First-principles data

formula	case	functional	remark	result
short-circuited SrIrO3(001)/wurtzite AlN(0001)/SrIrO3(001) capacitor with SrO-terminated electrodes	8 cation planes thick, cubic perovskite SrIrO3 strained to fit the film, abrupt single-domain model, planes counted from the interface that the polarization points away from	r²SCAN+rVV10	not checked against measurements; an electrode reconstructed	mean QTAIM charge of the cations in cation plane 1 2.38 e; mean QTAIM charge of the cations in cation plane 2 2.40 e; mean QTAIM charge of the cations in cation plane 3 2.40 e; mean QTAIM charge of the cations in cation plane 4 2.40 e; mean QTAIM charge of the cations in cation plane 5 2.40 e; mean QTAIM charge of the cations in cation plane 6 2.40 e
P21/c monoclinic phase of ZrO2 with Mg dopants at 3.12% of cation sites and charge-neutralizing O vacancies at 1.56% of sites	σ = 0, single SQS configuration, Zr31MgO63	r²SCAN+rVV10	not checked against measurements	relative energy with respect to the ferroelectric Pca2_1 phase -33.8 meV per formula unit